SiGe [I2_12_12_1], substitutional Sb impurity at the Si site (site 2 of 2), 1 out of 16 / PET-OMAD-S (machine-learned potential) / substitution energy: 0.80 eV
germanium monoxide, two-dimensional (2D) nanosheet / HSE06 / ionization potential (IP): 6.31 eV
orthorhombic silver(II) fluoride, two-dimensional (2D) nanosheet, 2-layer stack / r2SCAN+D3(BJ) / electronic DOS in a window of about ±0.2 eV centered on the Fermi energy: 0.604 states/eV per atom
BiSbSTe2 [R3m], two-dimensional (2D) nanosheet, 3-layer stack / r2SCAN+rVV10 (remark: doubtful) / conduction band minimum below the vacuum level: 5.37 eV
chalcopyrite cadmium tin arsenide(110) slab [I-42d], film 6.5 angstroms in thickness / PET-MAD-S 1.6+D3(BJ) (machine-learned potential) / γ_surf: 0.72 J/m²
CuCrS2 [R3m], neutral Cu vacancy, 28-atom cell / r2SCAN (remark: doubtful: the moment doesn't fit the electron count, so bands are partly filled on this k-mesh) / total magnetic moment per cell: 20.15 Bohr magnetons / highest spin moment of any atom: 3.050 Bohr magnetons
In2PAs [R3m], (11-20) surface, 8.6 Å film / PBE / ionization potential (IP): 5.06 eV
tetragonal iron(II) telluride, two-dimensional (2D) nanosheet, 1-layer / PBE+D3(BJ) / highest spin moment of any atom: 1.892 Bohr magnetons
anatase hafnia(001) slab, film 13.2 angstroms in thickness / HSE06@PBE / conduction band minimum below the vacuum level: 1.76 eV; vs experimental value: HfO2 (phase not stated): electron affinity 2.5 eV
MoTaS4 [Pmmn], two-dimensional (2D) nanosheet, 2-layer stack / PBE / vacuum work function: 5.95 eV
Co2NiCu [C2/m] / LDA (remark: doubtful: it includes the strain energy of another functional's geometry) / ΔE_mix vs. R-3m Ni3Cu and R-3m Co3Cu: 23.26 meV per atom
Ir2ZnB2 [I4/mmm], (101) surface, 5.8 Å film / PET-OMat-S (machine-learned potential) / γ_surf: 1.81 J/m²